Crystal & Symmetry & System & Functional & Remark & Result \\
\hline
β-gallium sesquioxide & C2/m, No. 12 & nitrogen in an interstitial position, charge +2, spin 1/2, about C1 symmetry, nucleus: Ga with 6 O at 1.89 to 2.21 Å, 2.78 Å from the atom with the most spin & r2SCAN on HSE06 geometries & the isotropic part lacks core polarization; in a test radical the isotropic part was over 25% off the all-electron value & isotropic ⁶⁹Ga hyperfine coupling a 44.4 MHz; axial ⁶⁹Ga hyperfine coupling b (A∥ = a + 2b) 2.19 MHz \\
SiO2 on Si(110) (model 2) & - & Si atom (bonded to 4 O at 1.61 to 1.63 Å; 4.4 Å into the amorphous SiO2 from the interface) in a stack & PBEsol ΔSCF on HSE06 geometries & atoms' shifts narrowly missed their lab check; one small model of the interface; the frozen core made Si's shifts 12% too large in test molecules; includes this model's interface dipole & core-level Si 2p binding-energy shift (relative to the mean line inside the Si) 3.90 eV; initial-state part of the Si 2p shift (relative to the mean line inside the Si) 1.60 eV; final-state (screening) part of the Si 2p shift (relative to the mean line inside the Si) 2.30 eV \\
gallium zinc oxide (amorphous, 2 Ga per 1 Zn) & - & Zn atom (neighbours O at 1.96, 2.00, 2.06, 2.11 and 2.17 Å; nearest metal Ga at 2.75 Å; 3.37 Å from the defect) at an O vacancy (charge +2; the missing O was bonded to 3 Ga; nearest metals Ga at 2.4 Å, Ga at 2.5 Å, Ga at 2.6 Å, Ga at 2.8 Å and Zn at 3.0 Å) & HSE06 on r2SCAN geometries & such values missed their lab check; a learned potential made the glass; includes a lasting rearrangement of the glass & quadrupole coupling C_Q of ⁶⁷Zn 24.8 MHz; field-gradient asymmetry η 0.50 \\
monoclinic HfO2 & P21/c & Zr on Hf's site next to interstitial N, charge +1, C1 symmetry, local vibrational mode: the only one & r²SCAN & its lab check passed, but had no case like this & isotope shift of the harmonic wavenumber (¹⁵N in place of ¹⁴N at the defect's N) -14.5 cm-1; isotope shift of the harmonic wavenumber (¹⁸O in place of ¹⁶O at an O 1.46 Å from the defect's N) -15.0 cm-1 \\
amorphous In-Ga-Zn-O (In:Ga:Zn = 4:1:1) & - & In atom (bonded to 5 O at 2.10 to 2.22 Å), defect-free, quenched sample 4 & r2SCAN with semicore states & such values missed their lab check, which had only other elements; a learned potential made the glass & quadrupole coupling C_Q of ¹¹⁵In 360 MHz \\
*CH₃C(CH₂)C(CH₃)CHO + *O → *CH₃C(CH)C(CH₃)CHO + *OH on Ru(101̄5) & - & - & optB88-vdW//rev-vdW-DF2 & the same calculation in rev-vdW-DF2 missed its lab check & activation barrier from the separately adsorbed reactants 2.03 eV \\
amorphous Sc₂O₃ network & - & reaction Sc-O + H2O → Sc-OH + H-O of one molecule with one Sc-O bond, at one 2.14 Å bond picked as typical, with the attacked Sc bonded to 6 O, and the leaving O to 4 Sc at angles of 97°, 98° and 118° to the bond & r2SCAN+rVV10 & a learned potential made the glass; other bonds change too; the attacked bond doesn't fully break & zero-point correction to the reaction energy (from the free gas and the empty glass) 0.09 eV \\
gaseous Mo(iPrCp)2 & - & name: bis(isopropylcyclopentadienyl)molybdenum & ωB97M-V//ωB97X-D3(BJ) & - & Mo 4d share of the extra electron's orbital in the relaxed anion 72 %; C 2p share of the extra electron's orbital in the relaxed anion 25 %; root-mean-square radius of the extra electron's orbital in the relaxed anion 1.8 Å \\